HSE06 predicts that WMnAl (I4mm, no. 107) (remark: without LO-TO splitting) has a highest-frequency Γ mode without LO–TO splitting of 366 cm-1.